Crystal, Space group, Method, Energy of formation [eV per atom]
TiZn16Sn15As8P24, P1, r²SCANh, -0.3
monoclinic F1 O2 Sb1, No. 14, hybrid DFT (HSE06), -1.6
orthorhombic Cu1 O3 V1, No. 33, r²SCAN+U, -1.7
monoclinic Cu1 Na1 O6 P2, No. 15, DFT (r2SCAN), -2.0
CaY6Mn5O18, P21, r²SCAN+U, -3.1
CuAu2O4, I41/a, r²SCAN+U+rVV10, -0.4
monoclinic Al3 Ca1 La1 S7, No. 4, hybrid DFT (HSE06), -1.7
tetragonal Pd4 Rh4 Te1 Zn6, No. 99, DFT (r2SCAN), -0.5
orthorhombic Ba6 Mg2 Mn1 Mo2 O18 Th1, No. 71, DFT (r2SCAN), -2.9
monoclinic Ca1 Cs4 Na3 Sb1 Te3, No. 11, r²SCAN+rVV10, -1.2
Co4PtGe, Amm2, DFT (r2SCAN), 0.0
tetragonal O7 Sr6, No. 129, DFT (r2SCAN), -2.8